compound  symmetry  method  result
CsAc(SeO3)2  C2/c  r2SCAN  per-atom electron population of the occupied Se(4p) states 2.1; centre of gravity of the occupied Se 4p states with respect to the top of the valence band -4.52 eV; per-atom electron population of the occupied O(2p) states 4.8; centre of gravity of the occupied O 2p states with respect to the top of the valence band -2.22 eV
ScAl(BO3)2  R-3  r2SCAN  per-atom electron population of the occupied Sc(3d) states 1.1; centre of gravity of the occupied Sc 3d states with respect to the top of the valence band -3.00 eV; per-atom electron population of the occupied Al(3p) states 0.7; centre of gravity of the occupied Al 3p states with respect to the top of the valence band -4.50 eV; per-atom electron population of the occupied B(2p) states 1.0; centre of gravity of the occupied B 2p states with respect to the top of the valence band -4.57 eV
SrMnF5  C2/c  r2SCAN+U  per-atom electron population of the occupied Mn(3d) states 4.8; centre of gravity of the occupied Mn 3d states with respect to the top of the valence band -3.48 eV; per-atom electron population of the occupied F(2p) states 5.7; centre of gravity of the occupied F 2p states with respect to the top of the valence band -3.57 eV
LaFe2Si2  I4/mmm  r2SCAN  per-atom electron population of the occupied La(5d) states 2.4; centroid of the occupied La 5d PDOS (E_F = 0) -2.68 eV; per-atom electron population of the occupied La(4f) states 0.2; centroid of the occupied La 4f PDOS (E_F = 0) -1.88 eV; per-atom electron population of the occupied Fe(3d) states 6.8; centroid of the occupied Fe 3d PDOS (E_F = 0) -2.42 eV
CoPt5Sb  P4/mmm  r2SCAN  per-atom electron population of the occupied Sb(5p) states 3.2; centroid of the occupied Sb 5p PDOS (E_F = 0) -4.70 eV
Y2GaSn  Amm2  r2SCAN  per-atom electron population of the occupied Sn(5s) states 1.3; centroid of the occupied Sn 5s PDOS (E_F = 0) -7.67 eV; per-atom electron population of the occupied Sn(5p) states 3.0; centroid of the occupied Sn 5p PDOS (E_F = 0) -2.41 eV
BaSn(BO3)2  R-3  r2SCAN  per-atom electron population of the occupied B(2p) states 1.0; centre of gravity of the occupied B 2p states with respect to the top of the valence band -4.07 eV; per-atom electron population of the occupied O(2p) states 5.0; centre of gravity of the occupied O 2p states with respect to the top of the valence band -2.43 eV
K3Ta2AsSe11  Cc  r2SCAN+rVV10  per-atom electron population of the occupied K(3p) states 6.0; centre of gravity of the occupied K 3p states with respect to the top of the valence band -13.44 eV; per-atom electron population of the occupied Ta(5d) states 3.8; per-atom electron population of the occupied As(4s) states 1.8; centre of gravity of the occupied As 4s states with respect to the top of the valence band -10.54 eV; per-atom electron population of the occupied As(4p) states 3.0
UFe2Ni  P4/mmm  r2SCAN  per-atom electron population of the occupied U(6d) states 3.6; centroid of the occupied U 6d PDOS (E_F = 0) -3.37 eV; per-atom electron population of the occupied U(5f) states 3.0; centroid of the occupied U 5f PDOS (E_F = 0) -1.40 eV; per-atom electron population of the occupied Fe(3d) states 6.8; centroid of the occupied Fe 3d PDOS (E_F = 0) -2.31 eV
(NH4)2ZnF4  P2_1/c  r2SCAN+rVV10  per-atom electron population of the occupied F(2p) states 5.8; centre of gravity of the occupied F 2p states with respect to the top of the valence band -2.48 eV
Co4Ga3Al  P4/mmm  r2SCAN  per-atom electron population of the occupied Al(3p) states 2.3; centroid of the occupied Al 3p PDOS (E_F = 0) -4.39 eV
NH4AuI3  P-1  r2SCAN+rVV10  per-atom electron population of the occupied N(2p) states 4.2; centroid of the occupied N 2p PDOS (E_F = 0) -9.67 eV; per-atom electron population of the occupied H(1s) states 0.5; centroid of the occupied H 1s PDOS (E_F = 0) -9.67 eV; per-atom electron population of the occupied Au(5d) states 9.5; centroid of the occupied Au 5d PDOS (E_F = 0) -3.87 eV